GGA-PBEsol gives the band of the Si-O stretch of OH bonded to Si (mixed with the motion of the slab's own bonds; one mode per cell) at the reacting site before the step O-HfCl3* + H2S → O-HfCl2(SH)* + HCl (earlier: HfCl4 binds at O-H and loses Cl as HCl) on hydroxylated (101) face of α-cristobalite SiO2 with 4.9 OH nm⁻² present as single silanols (1.6 nm² cell) (remark: not checked against measurements) a surface-normal component of the infrared intensity per cell of 2.5 km/mol.